DFT results

## Rb2MnF6 (Fm-3m), -0.8% biaxial strain in the (111) plane
PET-OMat-S+D3(BJ) (machine-learned potential) results
E_strained − E_unstrained: 0.239 meV per atom
mean in-plane stress σ_∥ (positive = tensile): -0.266 GPa